DFT results

Formula; System; Functional; Remark; Longitudinal sound velocity v33^D [km/s]
wurtzite ZnO co-doped with Na (16.7% of cation sites) and B (16.7% of cation sites); stress-free, Zn₃₂Na₈B₈O₄₈ SQS supercell, one configuration; r2SCAN; not checked against measurements; 5.66
wurtzite ZnO with Ca on 25% of the cation sites; (0001) film at +2% biaxial strain, one quasi-random Zn36Ca12O48 cell; LDA; not checked against measurements; 5.87
wurtzite AlN co-doped with Ca (25% of cation sites) and Sn (25% of cation sites); stress-free, Al₂₄Ca₁₂Sn₁₂N₄₈ SQS supercell, one configuration; LDA; the gap is narrow, which makes responses unsure; 7.41